Crystal	Case	Method	Remark	NQCC C_Q for ¹⁷O [MHz]
amorphous InGaZnO₄ generated with a cooling rate of 3 K/ps	O atom (bonded to 2 Ga and 1 Zn at 1.83 to 1.93 Å), defect-free, quenched sample 7	LAK on r²SCAN geometries	such values missed their lab check; a learned potential made the glass	5.54